At the HISS+SOC level, aluminum orthoarsenate (P21) (at the lattice parameters of AlPO4) shows a calculated minimum direct band gap of 7.657 eV.

At the PBEsol level, CaGa3Ge (Cm) shows a D(E) averaged from about 0.2 eV below to about 0.2 eV above EF of 0.283 states/eV per atom, a ħω_p (directional average) of 4.768 eV and an orientationally averaged ρλ figure of merit of 18.96 10⁻¹⁶ Ω m².

At the PET-MAD-S 1.6 (machine-learned potential) level, Ag2CdGeS2Se2 (C2) shows an E_f of -0.41 eV per atom.

At the HSE06+D3(BJ) level, Pt3SeS5 (R3) (remark: doubtful: it relaxed to a cell whose proportions differ from the given one's by over 8%) shows a calculated bandgap of 0.47 eV.

At the PBEsol+U level, Zr3MnO (Pm-3m) (-1% uniaxial deformation along [110]) (remark: doubtful) shows a ΔE vs. the undeformed cell of 0.857 meV atom⁻¹ and a longitudinal stress in uniaxial tension (+) or compression (−) of -1.470 GPa.

At the HSE12s level, MnNi2Ga (Fm-3m) (remark: doubtful) shows a wavenumber of the lowest-lying optical phonon at the Brillouin zone centre (negative if imaginary) of 190.8 cm-1.

According to r²SCAN, BaInGaTe4 (P-42m) has a D_calc of 5.290 g/cm3, an average nearest-neighbor distance ⟨dNN⟩ of 2.813 Å, a lattice parameter a of 8.641 Å, a c of 6.998 Å and a mean In-site bond distance (CN = 4) of 2.808 Å.

According to PET-MAD-S 1.6 (machine-learned potential), Ti2MoGeSi5 (C2) (remark: without LO-TO splitting) has a highest-frequency Γ mode without LO–TO splitting of 384 cm-1.

According to PBEsol, BaCu2As2 (P4/mmm) has an average volume per atom of 20.1 Å³/atom.

According to r²SCAN, ZnNiP (F-43m) has an average volume per atom of 13.6 Å³/atom.

At the MS2 level, BePb2SSe2 (P-3m1) (remark: doubtful: it includes the strain energy of another functional's geometry) shows an E_f of -0.35 eV per atom.

According to PET-OMat-S (machine-learned potential), ordered RhSn1.5Ge0.5 (Fmm2) (remark: without LO-TO splitting) has a highest-frequency Γ mode without LO–TO splitting of 235 cm-1.